* clean Si(100)-p(2×2) with buckled dimers, Si atom (in C3H9Si; bonded to 3 C, and to Si of the surface) of reacted SiMe3(NHSiMe3) (split into C3H9Si (on Si) and C3H10NSi (on Si)), surface coverage 0.85 nm⁻²: r2SCAN ΔSCF on r2SCAN+rVV10 geometries (remark: its lab check passed, but had no case like this; other products may be lower) Si 2p3/2 binding energy (referenced to the vacuum level of the adsorbate-free surface, calibrated to one measured line) 104.87 eV, Si 2p3/2 binding energy shift relative to the substrate peak 0.62 eV, initial-state component of the Si 2p3/2 binding energy shift with respect to the substrate line -0.40 eV, relaxation contribution to the Si 2p3/2 chemical shift with respect to the substrate peak 1.02 eV